DFT results

Within DFT-r2SCAN, the (112̄0) surface plane of aluminum oxide (Al₂O₃) in R3̄ (7.2 Å thick) is found to have a surface energy per unit area of 1.95 J/m^2. Experiment gives Al2O3 (phase not stated) a mean surface energy of 0.905 J/m² (polycrystal).